crystal	space group	functional	result
La4Bi3	I-43d	r2SCAN+rVV10	Bi 6p PDOS per atom integrated over occupied states 3.6; occupied Bi 6p band center relative to the Fermi level -2.54 eV
CuS3ScSn	#62	DFT-r2SCAN	S 3p PDOS per atom integrated over occupied states 4.8; occupied S 3p band centre relative to the VBM -3.44 eV
KNiPu2S4	#63	DFT-r2SCAN	K 3p PDOS per atom integrated over occupied states 6.0; occupied K 3p band center relative to the Fermi level -14.37 eV; Ni 3d PDOS per atom integrated over occupied states 8.7; occupied Ni 3d band center relative to the Fermi level -1.82 eV; Pu 6d PDOS per atom integrated over occupied states 2.1; Pu 5f PDOS per atom integrated over occupied states 5.3
C18H10Cl8CuF4N2S2	#2	r2SCAN+rVV10	N 2p PDOS per atom integrated over occupied states 3.6; occupied N 2p band centre relative to the VBM -5.59 eV; H 1s PDOS per atom integrated over occupied states 0.7; occupied H 1s band centre relative to the VBM -6.60 eV; Cu 3d PDOS per atom integrated over occupied states 9.3; occupied Cu 3d band centre relative to the VBM -2.47 eV
Co2Li5Ni3O10	#2	r2SCAN+U	Ni 3d PDOS per atom integrated over occupied states 8.2; occupied Ni 3d band centre relative to the VBM -3.10 eV; Co 3d PDOS per atom integrated over occupied states 6.9; occupied Co 3d band centre relative to the VBM -3.80 eV; O 2p PDOS per atom integrated over occupied states 5.1; occupied O 2p band centre relative to the VBM -3.21 eV
Ac6O12Tc	#148	DFT-r2SCAN	O 2p PDOS per atom integrated over occupied states 4.7; occupied O 2p band centre relative to the VBM -2.69 eV
LaMnO6SnSr	#1	r2SCAN+U	La 5d PDOS per atom integrated over occupied states 1.2; occupied La 5d band centre relative to the VBM -3.64 eV; La 4f PDOS per atom integrated over occupied states 0.2; occupied La 4f band centre relative to the VBM -2.79 eV; Mn 3d PDOS per atom integrated over occupied states 4.9; occupied Mn 3d band centre relative to the VBM -3.99 eV
GaInScY	#99	DFT-r2SCAN	Y 4d PDOS per atom integrated over occupied states 2.2; occupied Y 4d band center relative to the Fermi level -2.16 eV; Sc 3d PDOS per atom integrated over occupied states 1.9; occupied Sc 3d band center relative to the Fermi level -1.83 eV; In 5s PDOS per atom integrated over occupied states 1.2; occupied In 5s band center relative to the Fermi level -6.05 eV
CP2Pu2Ru2	#12	DFT-r2SCAN	Pu 6d PDOS per atom integrated over occupied states 2.3; Pu 5f PDOS per atom integrated over occupied states 5.4; occupied Pu 5f band center relative to the Fermi level -0.98 eV; Ru 4d PDOS per atom integrated over occupied states 7.2; occupied Ru 4d band center relative to the Fermi level -3.54 eV; C 2p PDOS per atom integrated over occupied states 2.9
BiSn5Te4	#139	r2SCAN+rVV10	Bi 6s PDOS per atom integrated over occupied states 1.8; occupied Bi 6s band center relative to the Fermi level -10.80 eV; Bi 6p PDOS per atom integrated over occupied states 3.3; occupied Bi 6p band center relative to the Fermi level -2.65 eV; Sn 5s PDOS per atom integrated over occupied states 1.8; occupied Sn 5s band center relative to the Fermi level -6.45 eV
Ca2GeRhSn	#12	DFT-r2SCAN	Ge 4s PDOS per atom integrated over occupied states 1.6; occupied Ge 4s band center relative to the Fermi level -8.24 eV; Ge 4p PDOS per atom integrated over occupied states 3.6; occupied Ge 4p band center relative to the Fermi level -2.02 eV
SrAuScTe3	Pnma	r2SCAN+rVV10	Au 5d PDOS per atom integrated over occupied states 9.8; occupied Au 5d band centre relative to the VBM -4.49 eV; Sc 3d PDOS per atom integrated over occupied states 1.7; occupied Sc 3d band centre relative to the VBM -2.67 eV; Te 5s PDOS per atom integrated over occupied states 1.8; occupied Te 5s band centre relative to the VBM -11.39 eV